Simulation summary

| Compound | Space group | Method | Remark | Result |
|---|---|---|---|---|
| inverse perovskite Sc3InC | - | DFT-PBE | doubtful | density of states within about 0.2 eV of the Fermi level 0.151 states/eV per atom |
| Nb2AsP | Imm2 | TPSS | doubtful | density of states within about 0.2 eV of the Fermi level 0.165 states/eV per atom; mean Fermi velocity 3.196 10⁵ m/s |